Computed values

Ba3Pt2In3 [Cmcm]
functional: r²SCAN
Im ε_inter at ħω = 3 eV: 9.2
Im ε_inter at ħω = 5 eV: 3.4

Pt2AuZn4 [No. 65]
functional: r²SCAN
Im ε_inter at ħω = 0.5 eV: 52
Im ε_inter at ħω = 0.75 eV: 38
Im ε_inter at ħω = 1 eV: 31
Im ε_inter at ħω = 1.25 eV: 26
Im ε_inter at ħω = 1.5 eV: 18
Im ε_inter at ħω = 2 eV: 13

La2IrPt [No. 164]
functional: r²SCAN
Im ε_inter at ħω = 3 eV: 13
Im ε_inter at ħω = 5 eV: 9.5

Zr3Ir2 [P-3m1]
functional: r²SCAN
Im ε_inter at ħω = 3 eV: 11
Im ε_inter at ħω = 5 eV: 16

YNi2Sn3 [No. 139]
functional: r²SCAN
Im ε_inter at ħω = 3 eV: 15
Im ε_inter at ħω = 5 eV: 8.5

LaY4Bi5 [Immm]
functional: r2SCAN+rVV10
Im ε_inter at ħω = 3 eV: 13
Im ε_inter at ħω = 5 eV: 8.7

Y2Cu4Zn5 [Immm]
functional: r²SCAN
Im ε_inter at ħω = 0.5 eV: 107
Im ε_inter at ħω = 0.75 eV: 72
Im ε_inter at ħω = 1 eV: 41
Im ε_inter at ħω = 1.25 eV: 30
Im ε_inter at ħω = 1.5 eV: 27
Im ε_inter at ħω = 2 eV: 14

Mg2Al3Ge [R-3m]
functional: r²SCAN
Im ε_inter at ħω = 0.5 eV: 105
Im ε_inter at ħω = 0.75 eV: 89
Im ε_inter at ħω = 1 eV: 71
Im ε_inter at ħω = 1.25 eV: 56
Im ε_inter at ħω = 1.5 eV: 45
Im ε_inter at ħω = 2 eV: 31